tetragonal ordered In₀.₂Al₀.₈P₀.₂Sb₀.₈ (I-4), As replacing Sb (As_Sb), 1 in 12 by DFT-r2SCAN → cell parameter a 9.580 Å, c-axis length 6.069 Å, ⟨d⟩ from the doped site to its 4 NNs 2.545 Å, change in cell volume per atom -1.577 %